Computed values

According to DFT-r2SCAN, Lu15 O48 Tc1 W8 (P1) has a ρ$_{calc}$ of 9.64 g/cc, an E$_{compound}$ − E$_{competing}$ phases of 18 meV atom⁻¹ and an E$_{coh}$ of 6.94 eV per atom.
At the r2SCAN+rVV10 level, InGa6Sb29 (P3m1) shows a ρ$_{calc}$ of 6.33 g/cc, an E$_{compound}$ − E$_{competing}$ phases of 44 meV atom⁻¹, an E$_{coh}$ of 2.87 eV per atom and a total density of states (TDOS) at E$_{F}$ of 0.21 per eV per atom.
According to DFT-r2SCAN, Pd10AgAu5In2Sn2 (C2/m) has a ρ$_{calc}$ of 13.15 g/cc, an E$_{compound}$ − E$_{competing}$ phases of 19 meV atom⁻¹, an E$_{coh}$ of 4.00 eV per atom and a total density of states (TDOS) at E$_{F}$ of 0.18 per eV per atom.
At the r2SCAN+rVV10 level, Mo3 Rb2 Sb3 Se3 Tc3 (Pm) (spin-paired calculation) shows a ρ$_{calc}$ of 6.34 g/cc and an E$_{coh}$ of 4.50 eV per atom.
According to DFT-r2SCAN, Al2 Ge1 Mg1 N4 (I-42m) has a ρ$_{calc}$ of 3.89 g/cc, an E$_{compound}$ − E$_{competing}$ phases of 38 meV atom⁻¹ and an E$_{coh}$ of 5.14 eV per atom.
According to r2SCAN+rVV10, As2 O5 (P2$_{1}$/c) has a ρ$_{calc}$ of 4.89 g/cc, an E$_{compound}$ − E$_{competing}$ phases of 54 meV atom⁻¹ and an E$_{coh}$ of 4.12 eV per atom. As measured, As2 O5 (P212121) has a cohesive energy of 4.0329 eV per atom (0 K). As measured, As2 O5 (phase not stated) has a density of 4.32 g/cm³ (amorphous powder).
According to r2SCAN+rVV10, Ag2 K4 Se1 (I-42d) has a ρ$_{calc}$ of 3.07 g/cc, an E$_{compound}$ − E$_{competing}$ phases of 161 meV atom⁻¹ and an E$_{coh}$ of 2.21 eV per atom.
According to DFT-r2SCAN, Be1 Ir1 Ti2 (F-43m) has a ρ$_{calc}$ of 9.04 g/cc and a total density of states (TDOS) at E$_{F}$ of 0.943 per eV per atom.